Calculated properties

r2SCAN+rVV10//rev-vdW-DF2 run on elementary step *PF₃ → *PF₂ + *F on tetragonal-phase MoSi₂(110) with mixed Mo/Si termination (remark: the same calculation in rev-vdW-DF2 missed its lab check) finished: reaction barrier measured from the adsorbed reactant = 0.87 eV, saddle-point energy with respect to the gaseous reactant = -1.13 eV
ωB97M-V/SMD//B3LYP-D4 with no outer waters run on [Cu(C₂H₆O₂)(H₂O)₂]+ (solvent: water), distorted T-shaped, singlet, ligand bound by 1 alcohol OH, protonated at alcohol O and coordinated alcohol O; ligand, in any protonation state: ethylene glycol finished: energy of the highest occupied molecular orbital = -8.880 eV, LUMO level (possibly a diffuse orbital) = 0.485 eV, gas-to-solution transfer energy (continuum solvent model) = -264.8 kJ/mol, dipole moment in the center-of-mass frame = 5.90 D
r2SCAN on HSE06 geometries run on carbon [#227], magnesium-beryllium pair (Mg_C–Be_C), charge +1, spin 1/2, about Cs symmetry, nucleus: Mg with 1 Be at 1.91 Å and 8 C at 2.02 to 2.58 Å, part of the defect, 2.02 Å from the atom with the most spin finished: CQ(²⁵Mg) = -17.2 MHz, local spin population from Voronoi analysis = 0.050 electrons
r2SCAN ΔSCF run on α-quartz germanium dioxide, phosphorus-hafnium pair (P_Ge–Hf_Ge), charge +1, atom: P with 4 O at 1.52 to 1.55 Å, part of the defect (remark: such values missed their lab check, which had only other elements) finished: P 2p core-level shift with respect to P_Ge in the +1 charge state = -0.21 eV, P 2p initial-state CLS vs. P_Ge (q = +1) = -0.23 eV, final-state relaxation contribution to the P 2p BE shift (reference: P on the Ge sublattice at charge +1) = 0.02 eV
PBEsol + non-self-consistent spin-orbit coupling on rescaled r2SCAN geometries run on purple plague [#225], unsupported 2.97-nm-thick nanosheet with (110) faces, made, 14 atomic layers, 300 K, current along [1-10] (remark: not checked against measurements) finished: ballistic conductance per unit width G/W = 23.1 G₀/nm, ballistic conductance normalised to cross-sectional area = 0.604 ×10¹⁵ S/m², ballistic G/A as a fraction of the bulk value = 0.907, conductivity relative to bulk at the same constant relaxation time = 0.780
rev-vdW-DF2 run on the reaction Hf(NH3)Cl4* → Hf(NH3)Cl3* + Cl* on Hf/N-terminated HfN(100) (remark: this method missed its lab check) finished: reaction barrier measured from the adsorbed reactant = 0.93 eV
r2SCAN+rVV10 run on amorphous SiO2 with 4.1 OH per nm², band of the bend of OH bonded to Hf (mixed with the torsion of OH bonded to Si; one mode per cell) at the reacting site before the step O-H* + O-Hf(OH)3* → (O)2Hf(OH)2* + H2O (earlier: HfCl4 binds at O-H and loses Cl as HCl, then H2O replaces the grafted group's Cl with OH, releasing HCl (three times)), 1.5 nm² cell (remark: one small patch, and a learned potential made the glass; less sure, as it couples to atoms that were held) finished: fraction of the band's vibrational character from the assigned motion = 59 %
ωB97X-D3(BJ) run on the reactant complex of the gas-phase abstraction Al(CH3CH(CH3)O)(CH3)2 + H → Al(CH3CH(CH3)O)(CH2)(CH3) + H2, doublet finished: S_rel (298 K, 1 bar, separated reactants as zero) = -94.2 J/(mol K), length of the additional Al-H bond between the two reactants = 1.60 angstrom, order of the additional aluminum-hydrogen bond between the two reacting species from Mayer analysis = 0.95, Hirshfeld charge of the first reactant fragment = 0.18 e, spin density summed over the first reactant's atoms = 0.97
RPBE on rescaled r2SCAN geometries run on triniobium aluminide [#223], unsupported 1.76-nm-thick nanosheet with (100) faces, made, 13 atomic layers, both faces Al/Nb-terminated (remark: not checked against measurements) finished: energy per atom relative to the bulk crystal at 0 K (excess atoms referenced to Al metal) = 0.217 eV per atom, 0 K surface excess energy per nominal area with a metallic Al reservoir for off-stoichiometric atoms = 1.70 J/m^2
PBE0-D3(BJ) on r2SCAN+rVV10 geometries run on BPSG (Si₂₈B₆P₄O₇₅ model, Si:B:P = 14:3:2), reaction B-O + HBr → B-Br + H-O of one molecule with one B-O bond, at one 1.38 Å bond picked for a low transition state, with the attacked B bonded to 3 O, and the leaving O to 1 B and 1 Si at an angle of 127° to the bond (remark: the glass is a bond-switching model) finished: calculated Eg (Γ point, unreacted cell without the molecule) = 7.73 eV, calculated supercell band gap at Γ with the unreacted molecule nearby = 6.79 eV, calculated E_LUMO − E_HOMO at Γ for the TS cell = 6.38 eV, calculated cell bandgap at the Γ point after the reaction = 7.10 eV
RPBE//rev-vdW-DF2 run on decomposition of (CH₃)₃CNH₂* into CH₃C(CH₂)(CH₃)NH₂* and H* over Ru(0001) with MeCp preadsorbed at 1.9 × 10¹⁴ cm⁻², 1.59 nm² cell (remark: the reactant is unbound in this method, so this means little) finished: reaction barrier measured from the adsorbed reactant = 1.08 eV
G0W0@ωB97X-D3(BJ)//ωB97X-D3(BJ) run on gaseous Cu(nacnac)(PF3), name: (N,N'-dimethyl-2,4-pentanediiminato)(trifluorophosphine)copper (remark: not checked against measurements) finished: ionisation energy of occupied level 13, counted from the highest, degenerate levels grouped = 13.6 eV, ionisation energy of occupied level 14, counted from the highest, degenerate levels grouped = 13.7 eV, ionisation energy of occupied level 15, counted from the highest, degenerate levels grouped = 13.8 eV, ionisation energy of occupied level 16, counted from the highest, degenerate levels grouped = 14.3 eV, ionisation energy of occupied level 17, counted from the highest, degenerate levels grouped = 14.6 eV, ionisation energy of occupied level 18, counted from the highest, degenerate levels grouped = 15.2 eV
r2SCAN+rVV10 run on antipolar Hf₀.₅Zr₀.₅O₂, orthorhombic, SG 61 (Pbca), clamped to the polar phase's (101) plane at 0% biaxial strain, in its own lowest orientation, one quasi-random Hf16Zr16O64 cell finished: unit-cell volume per cation site = 33.38 Å3, (σxx + σyy)/2 with z along the plane normal, tensile positive = 1.2 GPa
ωB97M-V/SMD//B3LYP-D4 run on second intermediate in the aqueous cleavage of the Si-O bond of Si(OH)3-OH by HF with H3PO4, 3 further explicit waters, etchant at 1 mol/L, its parts already together, associative path; at this point: adduct finished: WBI of the Si–O bond to the leaving group = 0.68, charge of the departing O atom in the intrinsic atomic orbital basis = -0.88 e
HSE06 ΔSCF run on SiO₂ on (111)-oriented Si, O atom (bonded to 2 Si at 1.62 to 1.66 Å with an angle of 136°; 3.6 Å from the defect's centre; 0.5 Å into the amorphous SiO2 from the interface) at a Si dangling bond (backed by three Si, a centre of the Pb family) (charge 0; spin moment 1 μB; 1.1 Å into the Si from the interface) in a stack (remark: atoms' shifts narrowly missed their lab check; one small model of the interface; the mean of any spin-split line) finished: O 1s BE shift vs. the same atom without the defect = -0.02 eV
HSE06 run on F occupying the oxygen site in amorphous 5:1:3 In-Ga-Zn oxide, at an O site originally bonded to Zn at 1.91 Å, Zn at 1.98 Å, In at 2.29 Å, In at 2.50 Å (remark: a learned potential made the glass; not checked against measurements; one site in one model; includes a lasting rearrangement of the glass) finished: Fermi level, counted upwards from the conduction band minimum, at which the ion takes two electrons and parts into a neutral O vacancy and a distant ion (charge +1) = 1.36 eV
r2SCAN+rVV10 run on otherwise H-terminated Si(110), band of the bend of SiH bonded to Si (mixed with the bend of SiH bonded to three Si; one mode per cell) at the reacting site after the step SiH2Cl* → SiH* + HCl(g) (at two bonded surface atoms (Si-SiH2Cl and Si-H)), 1.3 nm² cell (remark: not checked against measurements; the product may have lower forms) finished: IIR per cell (E ⊥ surface) = 2.8 km/mol
PBEsol run on perovskite SrHfO3 with 1 La for Sr and 1 Li for Sr in 8 formula units, lowest arrangement found, stress-free, space group Pm, pseudocubic axes a ≤ b ≤ c, single domain at 0 K and fixed strain (remark: the same calculation in r2SCAN+rVV10 missed its lab check) finished: isotropic average of the static dielectric tensor = 30.0, static εr (E ∥ a) = 35.1, static dielectric constant along b = 27.6, static permittivity εc = 27.2
HSE06 run on Al_Ga with added H near the a-Al₂O₃/a-InGaZnO₄ interface, 2.6 Å into the amorphous InGaZnO4 from interface 2 (remark: one site in one model; not checked against measurements) finished: Eb(H) at EF = EV of a-InGaZnO₄ (vs. free H atom, Eb > 0 means bound) = 5.75 eV, binding energy of H relative to a free H atom (positive if bound), Fermi level at midgap of amorphous InGaZnO₄ = 4.44 eV, binding energy of H relative to a free H atom (positive if bound), Fermi level at the CBM of amorphous InGaZnO₄ = 3.13 eV
PBE0-D3(BJ) on r2SCAN+rVV10 geometries run on phosphosilicate glass with one P to eight Si (modelled as Si32P4O74), reaction Si-O + H2S → Si-SH + H-O of one molecule with one Si-O bond, lowest found in a search over such bonds (remark: the same calculation in r2SCAN+rVV10 missed its lab check on reaction energies; the glass is a bond-switching model) finished: E(product) − E(empty glass) − E(free molecule) = 0.02 eV
RPBE run on Ga at the coincidence interface of Mo(110) with Ti-terminated TiN(111), one solute atom per 0.98 nm², matched at 14:13 surface cells, rotated by 0.8°, TiN strained by 0.2% and -2.7% (remark: not checked against measurements; an idealized interface, with no sites tried inside the TiN) finished: segregation energy at the preferred site with respect to the substitutional position in bulk Mo (negative = exothermic) = -0.39 eV
ωB97M-V//r2SCAN+rVV10 with a CCSD(T) cluster correction run on (0001) surface of β-Si₃N₄ with 6.0 NH₂ nm⁻² and 6.0 NH nm⁻², etch step (*N)SiF3 + HF(g) → *NH + SiF4(g) (HF breaking the last Si-N back bond; once the site has reacted with 2 HF; the site also has a dative bond), 1.50 nm² cell (remark: not checked against measurements; other bonds change too; the by-product is still bonded; the reference surface relaxed to a lower form) finished: reaction energy before product desorption, relative to the separated reactants = -1.34 eV, desorption energy of the gaseous reaction product = 0.65 eV
ωB97X-D3(BJ) run on the gas-phase abstraction Sc(acac)3 + CH3 → Sc(CH3C(O)CHC(CH2)O)(acac)2 + CH4, acac: acetylacetonate finished: Hirshfeld partial charge on the Sc atom of the first product = 0.53 e, C-H distance (new bond, second product) = 1.10 angstrom, MBO of the newly formed C–H bond in product 2 = 1.00, Hirshfeld charge of the carbon atom in the second product = -0.17 e
PBEsol ΔSCF on r2SCAN+rVV10 geometries run on bare In0.5Ga0.5As(110), surface In atom (bonded to 3 As, and to Cl of the adsorbate; 0.5 Å below the adsorbate-free surface's top heavy atom) beside intact adsorbed MoO2Cl2, coverage 0.69 per nm² (remark: its lab check passed, but had no case like this; the alloy is an ordered stand-in) finished: In 3d5/2 chemical shift referenced to the substrate's own In 3d5/2 line = 0.16 eV
r2SCAN-D4/SMD//B3LYP-D4 run on hydrolytic Si–C scission aided by NH₃(aq) in the Si(OSiH₃)₂(OH)-CH₃ cluster representing a low-k SiCOH dielectric, 3 further explicit waters, etchant at 1 mol/L, associative path (remark: this method missed its lab check; the change with temperature is unreliable) finished: log10(k_Eyring/s⁻¹) per bond at 80 °C with 1 mol/L etchant = -11.0
r2SCAN+rVV10 run on single Ga atom adsorbed on Pt(100) (remark: this method missed its lab check on barriers) finished: adatom migration barrier for hopping in the most favourable direction = 1.034 eV, exchange-mechanism migration barrier of the adatom at the surface = 0.609 eV
PBEsol on HSE06 geometries run on α-alumina [#167], vacancy-hafnium pair (V_O–Hf_Al), charge -1, spin 1, about C1 symmetry, nucleus: O with 4 Al at 1.86 to 1.96 Å, 3.44 Å from the atom with the most spin (remark: the ground state is unsure) finished: isotropic ¹⁷O HFCC = -17.0 MHz, electron–nuclear dipolar coupling constant T for ¹⁷O (A∥ = A_iso + 2T) = -1.69 MHz, electric quadrupole interaction constant eQV_zz/h of O-17 = 1.94 MHz, local spin population from Voronoi analysis = 0.038 electrons
PBEsol on HSE06 geometries run on HfO₂/SiO₂ on Si₀.₇₅Ge₀.₂₅(001) pseudomorphically strained to Si, Si dangling bond (backed by one Ge, one O and one Si) with added CH3 (charge 0; 0.2 Å into the amorphous SiO2 from the Si0.75Ge0.25/SiO2 interface at the channel's upper face; nearest its centre are C at 0.2 Å, H at 1.1 Å and H at 1.2 Å) in a stack (remark: atoms' shifts narrowly missed their lab check; one small model of the interface; the alloy is an ordered stand-in) finished: initial-state Si 2p XPS shift produced by the defect at a single atomic site 1.7 Å from its center = -0.01 eV, initial-state ΔBE(O 1s) due to the defect (avg. of 3 atoms, 3.0 Å from defect center) = 0.03 eV, initial-state Ge 2p XPS shift produced by the defect at a single atomic site 3.0 Å from its center = -0.09 eV, initial-state O 1s XPS shift produced by the defect at a single atomic site 3.1 Å from its center = -0.02 eV, initial-state Si 2p XPS shift produced by the defect at a single atomic site 3.3 Å from its center = -0.06 eV, initial-state O 1s XPS shift produced by the defect at a single atomic site 3.3 Å from its center = 0.04 eV
rev-vdW-DF2//r2SCAN+rVV10 run on SiH₂Cl₂ on AlN(0001) with 75% of top Al sites capped by OH and 25% by H₂O, coverage 1.00 per nm², reacted: split into SiH2Cl (on O) and Cl (unbound), 1 Si-Cl bond opened (remark: not checked against measurements; the slab has an unscreened polarization field; the surface is metastable, as it has a lower form; other products may be lower) finished: reactive adsorption energy from the gas (negative if exothermic) = -1.20 eV
r2SCAN run on diffusion of the substitutional Pt–Ni-vacancy pair along the Σ3 (111)[11̄0] STGB of CsCl-type NiAl (remark: not checked against measurements) finished: segregation energy relative to the same defect in bulk NiAl (negative = favourable) = -0.46 eV
HSE06 run on magnesium on the aluminum site near the interface of a-Al₂O₃ on a-InGa₃Zn₂O₈, 0.0 Å into the amorphous InGa3Zn2O8 from interface 1, at a site bonded to 5 O (remark: one site in one model; a metastable level; involves a charge at which the stack's own anions bond to each other; this method missed its lab check) finished: thermodynamic transition level ε(+1/0) relative to the valence band maximum of amorphous InGa₃Zn₂O₈ = 1.13 eV, separation between the amorphous InGa₃Zn₂O₈ conduction-band edge and the +1/0 trap level, EC − Et = 1.73 eV, thermodynamic transition level ε(+1/0) relative to the valence band maximum of amorphous Al₂O₃ = 0.87 eV, separation between the amorphous Al₂O₃ conduction-band edge and the +1/0 trap level, EC − Et = 4.57 eV
rev-vdW-DF2//r2SCAN+rVV10 run on clean 2×1-reconstructed Si(001) surface with one As impurity just beneath the reaction site, reaction SiH2Cl2(g) → SiHCl2* + H* (dissociative adsorption) at the two atoms of one dimer (bare Si and bare Si), 2.36 nm² cell (remark: r2SCAN+rVV10 missed its lab check on barriers) finished: activation barrier from the adsorbed state = 0.37 eV, overall energy barrier (largest rise from any state to a later one) = 0.37 eV